Cs2Rb2Mg3CdP4 (space group Fmm2) / DFT-PBEsol / cell volume per atom: 27.4 Å3/atom
MoWO4 (space group P-421m) / DFT-PBEsol (remark: doubtful) / basal-plane resistivity due to electron-phonon scattering at 300 K: 36.66 μΩ cm / phonon-limited resistivity along the c axis at 300 K: 103.6 μΩ cm / electron-phonon coupling strength λ: 0.234 / average distance an electron travels between collisions at 300 K: 8.562 nm
InAlPAs (space group R3m) / SG4 / cell volume per atom: 23.9 Å3/atom
SnSi7 (space group I-42m) / M11 / calculated minimum direct energy gap: 5.166 eV
BaSrPt2As2 (space group P-3m1) / MACE-MPA-0 (machine-learned potential) / Hill shear modulus: 32.01 GPa / polycrystalline Young's modulus (Hill): 83.33 GPa / C11: 140.0 GPa / C12: 79.59 GPa / C13: 31.14 GPa / C33: 95.79 GPa
Cs2SrCdCl6 (space group Fm-3m) / PET-OMAD-S (machine-learned potential) / lowest optical phonon frequency at Γ (imaginary shown as negative): -36.05 cm-1
NaLi3Se2 (space group P-4m2) / DD-r2SCANH / calculated electronic band gap: 4.85 eV
AgGaSnO4 (space group I-4) / DFT-HSE06 / calculated minimum direct energy gap: 2.534 eV
TiTaNi (space group Fmmm) / EAM (force field) / Hill shear modulus: 41.59 GPa / polycrystalline Young's modulus (Hill): 114.1 GPa / ν_VRH: 0.371 / aggregate compressional wave velocity V_P: 4.422 km s⁻¹ / transverse acoustic velocity v_T in polycrystalline form: 2.001 km s⁻¹ / Debye temperature Θ_D from the average sound velocity: 270.5 K
AlGeP (space group Cm) / DFT-r2SCAN / calculated electronic band gap: 0.84 eV
BeCdSe2 (space group Cm), external pressure of 1.5 GPa / HSE12 / calculated minimum direct energy gap: 2.840 eV
ScHfRuCu (space group F-43m) / DFT-HSE06 / heat of formation: -0.53 eV atom⁻¹
LiAlSiO4 (space group I-4) / RS-DDH / calculated minimum direct energy gap: 9.601 eV
Pd2Au (space group Immm) / EAM (force field) / relative energy E_rel (reference: I4/mmm structure): -4.20 meV/atom
BeOsSi (space group I4mm) / PET-OMat-S (machine-learned potential) / heat of formation: -0.48 eV atom⁻¹
MgHf2Ti (space group P4/mmm) / HISS+SOC / calculated electronic band gap: 0.00 eV
LaPtIn3 (space group I4mm), -2% biaxial strain in the (001) plane / DFT-PBEsol (remark: without LO-TO splitting) / top zone-centre optical mode: 192 cm-1
NbTi2AlB (space group P4/mmm) / DFT-r2SCAN / heat of formation: -0.36 eV atom⁻¹
TiCoSi (space group P-62m), -1.2% uniaxial strain along [11-20] / DFT-r2SCAN (remark: without LO-TO splitting) / top zone-centre optical mode: 458 cm-1
GaAlSTeSe (space group P1) / AK13 / average high-frequency dielectric constant: 5.471 / direction-averaged n(0): 2.339
V5Ni (space group P2/m), ε_biax = +1% in the (001) plane / DFT-PBEsol (remark: doubtful: it relaxed to a cell whose proportions differ from the given one's by over 8%) / lowest optical phonon frequency at Γ (imaginary shown as negative): 142.2 cm-1
ScCu2GaO4 (space group P-3m1) / DFT-r2SCAN / unit-cell edge length a: 3.099 Å / lattice parameter c: 11.45 Å / mass density: 5.331 g/cm^3 / average nearest-neighbor distance ⟨d_NN⟩: 1.894 Å / shortest center-to-vertex distance in the O coordination polyhedron: 1.833 Å / distance from oxygen to the furthest atom in its first coordination sphere: 2.034 Å
KSr2Nb3O10 (space group P4/mmm) / r2SCAN+D3(BJ)-ATM (remark: doubtful) / directional harmonic mean hole mass ⟨1/m_h*⟩⁻¹: 2.187 m_0
Mo2Si (space group I4/mmm) / DFT-PBEsol / cell volume per atom: 14.2 Å3/atom